Computed values

compound & space group & case & theory & remark & result & lab value \\
\hline
ordered CdSb0.25P0.75 & Pc, no. 7 & - & DFT-r2SCAN & - & magnetic moment 0.00 μB per atom & - \\
BaCu2O2 & I4_1/amd, no. 141 & - & r2SCAN+U & - & incompressibility 76 GPa & - \\
AuIn5S8 & F-43m & - & DFT-r2SCAN & - & crystal density 5.33 g/cm3; energy above the convex hull of competing phases 22 meV per atom; cohesive energy per atom 3.47 eV atom⁻¹ & - \\
boron monosulfide (BS) & P6_3/mmc, no. 194 & - & HSE06+D3 & - & magnetic moment 0.00 μB per atom & - \\
Ba2Nb4O9Ta & P4/mmm, no. 123 & - & DFT-r2SCAN & - & incompressibility 194 GPa & - \\
LaMg2N2 & P-3m1 & - & DFT-r2SCAN & - & cell volume per atom 14.2 Å^3/atom & - \\
CoGaGe & F-43m & (110) surface, no spin & DFT-r2SCAN & - & surface energy per unit area 1.32 J/m2 & - \\
dititanium monoxide (Ti2O) & P4_2/mnm, no. 136 & - & DFT-r2SCAN & - & crystal density 5.06 g/cm3; energy above the convex hull of competing phases 59 meV per atom; cohesive energy per atom 6.00 eV atom⁻¹; density of states at the Fermi level 0.57 per eV per atom & Ti2O (hexagonal, P-3m1): density = 5 g/cm³ (X-ray density) \\
Fe5O9Ti & P3c1, no. 158 & - & DFT-r2SCAN & - & magnetic moment 0.00 μB per atom & - \\
ZnAl3ZrN5 & P63mc & - & DFT-HSE06 & - & lattice thermal conductivity κa at 300 K (Boltzmann transport, HSE06 hybrid functional) 39.53 W/m-K; κL along b at 300 K (BTE, HSE06) 39.53 W/m-K; c-axis κl at T = 300 K obtained by solving the BTE at the HSE06 level 13.18 W/m-K; phonon mean free path at 50% cumulative lattice thermal conductivity at 300 K (BTE, HSE06) 41.4 nm; isotropic average of κl at 300 K in the absence of isotopic disorder (HSE06 Boltzmann transport calculation) 31.63 W/m-K; fraction of the scattering of heat-carrying phonons arising from four-phonon (4ph) processes in an HSE06 Boltzmann transport calculation at 300 K 5.2 % & - \\
CaLi2Si & Fm-3m, no. 225 & - & DFT-r2SCAN & - & modulus of elasticity in shear 32 GPa; Young's modulus E 78 GPa & - \\
ilmenite-type zinc metatitanate & - & (0001)-oriented surface & DFT-r2SCAN & - & surface energy per unit area 0.73 J/m2 & - \\
Er3Fe2C3 & Pnma & (102) surface & DFT-r2SCAN & - & surface energy per unit area 1.41 J/m2 & - \\
Li2GeSe3 & Amm2 & - & ensemble Monte Carlo (on r2SCAN's valleys corrected by HSE06) & with couplings borrowed from higher states & electron drift velocity reduction from E_peak to 2E_peak 17 %; electron peak velocity v_peak 1.22 10⁷ cm/s; E-field to attain 90% of max. electron velocity 89 kV/cm; MC-simulated electron mobility μn along the applied field 250 cm² V⁻¹ s⁻¹; ensemble-averaged electron energy at a field strength of 100 kV/cm 0.110 eV; electron ⟨v⟩ over the first 50 nm travelled at F = 100 kV/cm 1.16 10⁷ cm/s & - \\
Be2MgSe3 & Cc, no. 9 & - & r2SCAN+rVV10 & - & magnetic moment 0.00 μB per atom & - \\
B1 magnesium monosulfide & - & bands: hse06, direction: fastest, kelvin: 600, field: 100, length: 50 & ensemble Monte Carlo (on r2SCAN's valleys corrected by HSE06) & - & peak electron drift velocity at 600 K 1.35 10⁷ cm/s; field strength at which the electron drift velocity rises to 90% of its maximum (T = 600 K) 280 kV/cm; 600 K electron drift velocity under an applied field of 100 kV/cm 0.44 10⁷ cm/s; electron ⟨E⟩ at 100 kV/cm, 600 K 0.091 eV; transient electron drift velocity averaged over the initial 50 nm at 100 kV/cm and 600 K 0.42 10⁷ cm/s; longitudinal electron mobility (∥ E, Monte Carlo, 600 K) 47 cm² V⁻¹ s⁻¹ & - \\
V3W & Fm-3m, no. 225 & (110)-oriented surface & DFT-r2SCAN & - & E_vac − EF 4.77 eV & - \\
B3BeNbZr & P3m1, no. 156 & - & DFT-r2SCAN & - & 300 K resistivity of 8-nm-wide square nanowires calculated with the r²SCAN functional 42.3 μΩ cm & - \\
Al4P4SZn & R3m, no. 160 & temperature: 300, grain: 20 & Boltzmann equation in PET-MAD, on a structure that the potential relaxed and DFT didn't & - & MLIP-BTE ⟨κ_lat⟩ at 300 K 28.07 W/m-K; BTE-calculated κ_latt in the direction of easiest heat flow at 300 K (ML interatomic potential) 34.87 W/m-K; phonon thermal conductivity κph in the direction where it is lowest, from the Boltzmann equation with an ML potential at 300 K 14.49 W/m-K; max-to-min anisotropy ratio of the phonon thermal conductivity at 300 K from BTE calculations with a machine-learned force field 2.41; directionally averaged lattice thermal conductivity κL of the isotopically pure crystal at 300 K from the phonon BTE with an ML potential 28.46 W/m-K; phonon ⟨Γ/ω⟩ at 300 K (MLIP, BTE) 0.59 % & - \\
La3Sb5Te12 & R3m, no. 160 & - & DFT-HSE06 & - & theoretical minimum vertical gap between the valence and conduction bands 0.65 eV & - \\
ordered LiIn1.75Al0.25GeSb & R3m, no. 160 & gap: HSE06, wavelength: 365, period: 100, width: 30, height: 200 & Meep, on r2SCAN+rVV10 with the gap of HSE06 & a lower bound & extinction ratio of the wire-grid polariser at a wavelength of 365 nm 66.9 dB & - \\
ferric niobate (FeNbO4) & P-42_1m, no. 113 & (110)-oriented surface & r2SCAN+U & - & ionization potential (IP) 7.60 eV & - \\
calcium dioxide (CaO2) & Immm, no. 71 & - & DFT-r2SCAN & - & formation enthalpy -2.14 eV atom⁻¹ & CaO2 (CaC2 type, I4/mmm): formation enthalpy = -157.5 kcal/mol (298 K) \\
WON & P21/c & - & DFT-r2SCAN & - & magnetic moment 0.00 μB per atom & - \\